Calculated properties

With rev-vdW-DF2, we obtain for the (001) surface of TiCoSi in Pnma (10.3 Å film) (remark: doubtful: it includes the strain energy of another functional's geometry) a γ_surf of 3.02 J m-2.
With GGA-PBE, we obtain for a (001)-oriented surface of CaSrGe in No. 62 (thickness t = 9.2 Å) a γ_surf of 0.59 J m-2.
Calculations on a (11-20)-oriented surface of CuPt-type In0.5Ga0.5As (thickness t = 8.3 Å) with PET-OMat-S (machine-learned potential) yield a γ_surf of 0.45 J m-2.
With PW91, we obtain for a (100)-oriented surface of IrNbSi in No. 62 (thickness t = 9.6 Å) a N(E) within ~0.2 eV of E_F of 0.499 states/eV per atom.